compound, space group, method, result, experimental value
Sr2CuO2Cl, R-3m, HSEsol, computed band gap 4.18 eV, -
YMg2In3, P4/mmm, r2SCAN meta-GGA, density 5.67 g/cm³; energy above competing phases 26 meV/atom; cohesive energy 2.82 eV/atom; states at Fermi level 0.32 per eV per atom, -
NaCl-type ZnS, -, HSE06 hybrid DFT, computed least direct gap 3.45 eV, "ZnS (zincblende, F-43m): band gap = 3.8 eV (direct)"
In2PbSe, I-42d, r2SCAN+rVV10, density 6.32 g/cm³; energy above competing phases 133 meV/atom; cohesive energy 2.98 eV/atom; states at Fermi level 0.02 per eV per atom, -
hexagonal BaAl2O4, P6_3, r2SCAN meta-GGA, formation energy -3.33 eV per atom, "BaAl2O4 (hexagonal, P63): formation enthalpy = -2324.2 kJ/mol, or -3.4412 eV/atom (298 K)"
ZnIn2Se4(100) surface, I-4, r2SCAN meta-GGA, ionization potential 6.06 eV, -
CsSb2F7, C2/c, r2SCAN+rVV10, shear modulus 12 GPa; Young's modulus 31 GPa, -
Tl2TiS4, Pbca, r2SCAN meta-GGA, formation energy -0.87 eV per atom, -